DFT results

PBEsol run on AuCu (Pm-3m), (110) surface, 10.8 Å film finished: surface energy per unit area = 1.3 J/m²
vdW-DF2 run on (001)-oriented orthorhombic Zr6NO2 surface (Pnnm), slab thickness = 4.9 Å (remark: doubtful: it includes the strain energy of another functional's geometry) finished: surface energy per unit area = 1.5 J/m²
PBEsol run on (001)-oriented tetragonal Cu3NiPt2 surface (I41/amd), slab thickness = 16.5 Å finished: surface energy per unit area = 2.1 J/m²
HSE06 run on (11-20)-oriented hexagonal Zn2Ca2SiGe surface (P-6m2), slab thickness = 4.2 Å (remark: doubtful: it includes the strain energy of another functional's geometry) finished: surface energy per unit area = 1.0 J/m²
LDA run on (100)-oriented tetragonal InAgGeO4 surface (I-4), slab thickness = 10.8 Å (remark: doubtful: it includes the strain energy of another functional's geometry) finished: surface energy per unit area = 0.9 J/m²
r2SCAN+D4 run on (100)-oriented gamma-TeO2 surface, slab thickness = 10.7 Å finished: surface energy per unit area = 0.7 J/m²
PET-OMat-S (machine-learned potential) run on (110)-oriented tetragonal AlAu2Ti surface (P4/mmm), slab thickness = 4.3 Å finished: surface energy per unit area = 1.1 J/m²
r2SCAN run on (11-20)-oriented hexagonal Na6AsBi surface (P-6m2), slab thickness = 5.2 Å finished: surface energy per unit area = 0.3 J/m²
HSE06 run on (100)-oriented tetragonal SnInRh2 surface (I4/mmm), slab thickness = 6.5 Å (remark: doubtful: it includes the strain energy of another functional's geometry) finished: surface energy per unit area = 1.1 J/m²
r2SCAN run on (10-10)-oriented hexagonal Ga3CoLa3Ge2 surface (P-62m), slab thickness = 12.4 Å finished: surface energy per unit area = 0.9 J/m²
r2SCAN run on (101)-oriented tetragonal HfSb2 surface (I4/mcm), slab thickness = 9.0 Å finished: surface energy per unit area = 0.7 J/m²
PBEsol run on (010)-oriented monoclinic NiMnIn2O6 surface (P21/c), slab thickness = 8.0 Å finished: surface energy per unit area = 1.4 J/m²
r2SCAN run on (100)-oriented triclinic LiCl2 surface (P-1), slab thickness = 17.5 Å finished: surface energy per unit area = 0.1 J/m²
PBEsol run on PdNi2Ge2 (Pm), (010) surface, 9.2 Å film finished: surface energy per unit area = 1.6 J/m²
HSE06 run on (11-20)-oriented rhombohedral CsClF6 surface (R-3), slab thickness = 7.9 Å finished: surface energy per unit area = 0.0 J/m²
LDA run on (001)-oriented tetragonal RuGeSi surface (P4/nmm), slab thickness = 10.7 Å (remark: doubtful: it includes the strain energy of another functional's geometry) finished: surface energy per unit area = 1.3 J/m²
HSE06 run on (100)-oriented tetragonal Zn2CdMg2S5 surface (I-4m2), slab thickness = 7.8 Å finished: surface energy per unit area = 0.5 J/m²
SevenNet-0 (machine-learned potential) run on (001)-oriented monoclinic Bi2CaO4 surface (C2/m), slab thickness = 12.2 Å finished: surface energy per unit area = 0.2 J/m²
TM run on (010)-oriented monoclinic Al3GaP2Sb2 surface (Cm), slab thickness = 6.2 Å (remark: doubtful: it includes the strain energy of another functional's geometry) finished: surface energy per unit area = 0.8 J/m²
WC run on Rh3Zn2Sb (P-3m1), (11-20) surface, 6.5 Å film (remark: doubtful: it includes the strain energy of another functional's geometry) finished: surface energy per unit area = 1.6 J/m²
optB88-vdW run on In2Te (C2/m), (100) surface, 12.9 Å film (remark: doubtful: it includes the strain energy of another functional's geometry) finished: surface energy per unit area = 0.4 J/m²
N12 run on (10-10)-oriented trigonal Mg2CaS3 surface (P-3m1), slab thickness = 9.8 Å finished: surface energy per unit area = 1.3 J/m²
HSE06 run on (100)-oriented orthorhombic CuAg4 surface (Cmcm), slab thickness = 5.9 Å (remark: doubtful: it includes the strain energy of another functional's geometry) finished: surface energy per unit area = 0.9 J/m²
r2SCAN run on CaInO2Cl (C2/m), (100) surface, 5.4 Å film finished: surface energy per unit area = 0.8 J/m²